Calculated properties

Calculations on SnNb3S6 [P-31m] with DFT (r2SCAN) yield a density of 4.87 g/cm³, an energy above competing phases of 83 meV/atom, a cohesive energy of 5.13 eV/atom and a states at Fermi level of 0.26 per eV per atom. When SnNb3S6 (hexagonal, Sn-intercalated NbS2) is measured, the density is 4.707 g/cm³ (calculated from X-ray cell).
With r²SCAN+U, we obtain for As1 F3 V2 [I4/mmm] a density of 4.15 g/cm³ and a states at Fermi level of 0.276 per eV per atom.
With DFT (r2SCAN), we obtain for H1 Lu1 Mo1 O5 [P2_1/c] a density of 6.16 g/cm³, an energy above competing phases of -42 meV/atom and a cohesive energy of 5.88 eV/atom.
With DFT (r2SCAN), we obtain for Au1 Gd1 Ni4 [F-43m] a density of 11.64 g/cm³, an energy above competing phases of 36 meV/atom, a cohesive energy of 4.66 eV/atom and a states at Fermi level of 0.79 per eV per atom.
With r²SCAN+U, we obtain for chromium(III) oxide chloride [Pmmn] a density of 3.46 g/cm³. Experiment gives it a density of 3.5 g/cm³.
Calculations on Mg1 Ni4 Si1 [Cmmm] with DFT (r2SCAN) yield a density of 6.43 g/cm³, a cohesive energy of 4.49 eV/atom and a states at Fermi level of 0.52 per eV per atom.
With r²SCAN+U, we obtain for Cs2 Mg1 Ni1 O4 [I-4] a density of 4.64 g/cm³ and an energy above competing phases of 168 meV/atom.
With r²SCAN+U, we obtain for tripotassium hexafluoronickelate [P4/m] a density of 3.04 g/cm³ and an energy above competing phases of 16 meV/atom.